Computed values

Within DFT (r2SCAN), monoclinic CaP₄ (space group P2₁/c, no. 14) is found to have a computed electronic band gap of 0.59 eV. Ag3SF6 (space group Cmc21) was studied in r2SCAN+rVV10, where its average Bader volume per Ag atom equals 18.1 Å³, its average Bader volume per S atom equals 9.2 Å³ and its average Bader volume per F atom equals 13.4 Å³. Within DFT (r2SCAN), tetragonal HfZr₂TaN (space group P4/mmm, no. 123) is found to have an unsigned quadrupole coupling constant (QCC) of Zr of 44.8 MHz, a highest Zr NQR frequency of 13.5 MHz, a Vzz(Ta) of 4.88 ×10²¹ V/m², a tantalum electric field gradient (EFG) asymmetry parameter of 0.00, an unsigned quadrupole coupling constant (QCC) of Ta of 374 MHz and a highest Ta NQR frequency of 80.2 MHz. cubic BaLaB₁₂ (space group Fm-3m, no. 225) was studied in DFT (r2SCAN), where its Ba 5p electron count per atom (filled states) equals 5.9, its Ba 5p-band center vs. EF (occupied states) equals -12.99 eV, its La 5d electron count per atom (filled states) equals 1.6, its La 5d-band center vs. EF (occupied states) equals -4.48 eV, its La 4f electron count per atom (filled states) equals 0.2 and its La 4f-band center vs. EF (occupied states) equals -2.78 eV. Within r2SCAN shifted to the HSE06 gap, orthorhombic NaSrAlF₆ (space group Pna2₁, no. 33) is found to have a n (E ∥ a, λ = 589 nm) of 1.40, a b-axis refractive index at 589 nm of 1.41 and a RI at 589 nm (along c) of 1.41. triclinic CrV(PO₄)₂ (space group P1, no. 1) was studied in r2SCAN+U, where its absolute difference between majority- and minority-spin VBM energies equals 0.06 eV and its energy of the other spin channel's band edge above the conduction band minimum equals 0.09 eV. monoclinic YIrAl₁₁ (space group C2/m, no. 12) was studied in DFT (r2SCAN), where its average Y Bader charge equals 1.57 e, its average Ir Bader charge equals -5.34 e and its average Al Bader charge equals 0.34 e. tetragonal Sc₂Au₆Zn (space group P4₂/mnm, no. 136) was studied in DFT (r2SCAN), where its optical dielectric constant (real part, 633 nm) equals -11 and its Im(ε) at 633 nm equals 16. Within DFT (r2SCAN), tetragonal SrRh₂InSn (space group P4/nmm, no. 129) is found to have an average Bader volume per Sr atom of 18.9 Å³, an average Bader volume per Rh atom of 24.1 Å³, an average Bader volume per In atom of 21.3 Å³ and an average Bader volume per Sn atom of 22.3 Å³. Within DFT (r2SCAN), monoclinic Mg₂Pt₂Zn₃ (space group C2/m, no. 12) is found to have a Drude plasma frequency of 6.65 eV, a Fermi velocity vF (rms) of 8.97 ×10⁵ m/s, a ρλ of 10.5 ×10⁻¹⁶ Ω m², a minimum plasma energy ħω_p of 5.63 eV, a largest principal value of ωp of 7.15 eV and a resistivity–mean free path product along the best axis of 9.38 ×10⁻¹⁶ Ω m². cubic HfRhPtIn (space group F-43m, no. 216) was studied in hybrid DFT (HSE06), where its computed electronic band gap equals 0.00 eV. rhombohedral MnTi₂(PO₄)₃ (space group R-3c, no. 167) was studied in r2SCAN+U, where its Mn magnetic moment equals 4.36 μ_B and its Ti magnetic moment equals -0.37 μ_B. Within DFT (r2SCAN), orthorhombic Ru₆Al₅As (space group Immm, no. 71) is found to have a Drude plasma frequency of 5.69 eV, a Fermi velocity vF (rms) of 5.13 ×10⁵ m/s, a ρλ of 9.13 ×10⁻¹⁶ Ω m², a minimum plasma energy ħω_p of 4.91 eV, a largest principal value of ωp of 6.08 eV and a resistivity–mean free path product along the best axis of 8.08 ×10⁻¹⁶ Ω m². Within DFT (r2SCAN), tetragonal Cu₃AuZn₄ (space group P4/mmm, no. 123) is found to have a DOS at EF with SOC of 0.27 per eV per atom. cubic Zr₄Ir₇Si₆ (space group Im-3m, no. 229) was studied in DFT (r2SCAN), where its E_form equals -1.08 eV/atom. orthorhombic ZrAgAl (space group Cmcm, no. 63) was studied in DFT (r2SCAN), where its Vzz(Al) equals 1.76 ×10²¹ V/m², its aluminum electric field gradient (EFG) asymmetry parameter equals 0.12, its unsigned quadrupole coupling constant (QCC) of Al equals 6.24 MHz and its highest Al NQR frequency equals 1.87 MHz. monoclinic Mg₃InSn₂ (space group C2/c, no. 15) was studied in DFT (r2SCAN), where its E_form equals -0.07 eV/atom. Within hybrid DFT (HSE06), monoclinic CsRb₃Ag₂As₂ (space group Pm, no. 6) is found to have a computed smallest direct band-gap energy Eg,dir of 1.66 eV and a computed Eg (with SOC) of 1.66 eV. tetragonal Mg₂HfZr (space group P4mm, no. 99) was studied in DFT (r2SCAN), where its 11 component of the elastic stiffness tensor in Voigt notation equals 153 GPa, its 12 component of the elastic stiffness tensor in Voigt notation equals 3.3 GPa, its 13 component of the elastic stiffness tensor in Voigt notation equals 37.0 GPa, its 33 component of the elastic stiffness tensor in Voigt notation equals 90.0 GPa, its 44 component of the elastic stiffness tensor in Voigt notation equals 55.1 GPa and its 66 component of the elastic stiffness tensor in Voigt notation equals 6.6 GPa. orthorhombic Zr₂Ti (space group Cmcm, no. 63) was studied in DFT (r2SCAN), where its bulk resistivity times mean free path along the axis where the product is largest equals 34.7 ×10⁻¹⁶ Ω m². Within DFT (r2SCAN), tetragonal NiAg₂Zn₅ (space group I4/mmm, no. 139) (remark: metallic, and in good metals electrons carry most of the heat) is found to have a ratio of bulk modulus to shear modulus of 3.49, a vl of 4.28 km s⁻¹, a transverse speed of sound of 1.95 km s⁻¹, a Debye velocity of 2.20 km s⁻¹, a characteristic Debye temperature Θ of 271 K and a minimum lattice thermal conductivity of 0.78 W/m·K. monoclinic Cs₂La₂PaS₆ (space group C2/m, no. 12) was studied in r2SCAN+rVV10, where its μ_0M_s equals 0.031 T. triclinic LiPuO₂(PO₄) (space group P-1, no. 2) was studied in r2SCAN+U, where its E_form equals -2.65 eV/atom. Within DFT (r2SCAN), orthorhombic Ag₃Zn₅ (space group Cmmm, no. 65) is found to have a 44 component of the elastic stiffness tensor in Voigt notation of 4.5 GPa, a 55 component of the elastic stiffness tensor in Voigt notation of 67.3 GPa and a 66 component of the elastic stiffness tensor in Voigt notation of 65.1 GPa.